DFT results

Within r2SCAN, HoZn₂ (Imma, #74) is found to have a B_0 of 76 GPa.